First-principles data

When Tl2ThTe3 (C2/m) is calculated with r²SCAN+rVV10, the shear modulus G is 15 GPa and the Young modulus is 40 GPa.
When Y4BiTe3 (I4/mmm) is calculated with r²SCAN+rVV10, the shear modulus G is 31 GPa and the Young modulus is 81 GPa.